Compound; System; Method; Remark; Calculated bandgap shift of the undoped host with the same number of holes and a uniform compensating background [eV]
2H-stacked MoSe₂ (P63/mmc) in which phosphorus substitutes for 2.08% of the selenium atoms (impurity density 6.7×10²⁰ cm⁻³); bulk layered crystal, periodic array of neutral dopants, at the undoped r2SCAN+rVV10 lattice, no spin-orbit coupling; LAK on r2SCAN+rVV10 geometries; the same calculation in HSE06 missed its lab check; 0.002